DFT-PBEsol run on zinc-blende BP finished: a-axis lattice constant = 4.523 angstrom, ρ_calc = 3.000 g/cm^3, average nearest-neighbor distance = 1.958 angstrom, minimum nearest-neighbour distance = 1.958 angstrom [experimental value: a = 4.537 Å (zinc blende), density = 2.9 g/cm³]
DFT-PBE run on Ni2Cu (space group P-3m1), (11-20) surface, 5.0 Å film (remark: doubtful) finished: mean density of states in a window of roughly ±0.2 eV centred on EF = 1.696 states/eV per atom
DFT-PBEsol run on Cu3VSe2S2 (space group Cmm2) finished: atomic volume = 20 A^3/atom
DFT (LDA) run on BaSrTi2O6 (space group I4mm), point defect F_O (6-fold site), 1 in every 18 substituted (remark: doubtful: it includes the strain energy of another functional's geometry) finished: substitution energy = -0.6 eV
HSE06@PBE run on In2GaAlO6 (space group R-3), (11-20)-oriented surface, 7.9-Å-thick slab finished: valence band maximum below the vacuum level = 7.8 eV
PBE+D3(BJ) run on Cs3LaLu2S6 (space group C2/m) (remark: doubtful: it includes the strain energy of another functional's geometry) finished: ΔEf = -2.0 eV/atom
rVV10 run on Sn2S2SeTe (space group Cm), sheet, 2 layers finished: cleavage energy = 0.4 J/m²
PET-OMat-S (machine-learned potential) run on ZrTiSi2 (space group Pmn21) finished: atomic volume = 16 A^3/atom